Computed values

Formula  Method  Remark  ΔE_rxn (species adsorbed separately) [eV]
CH₂CH* → C₂H₂* + H* on Ru(0001)  r²SCAN+rVV10//rev-vdW-DF2  not checked against measurements  -0.59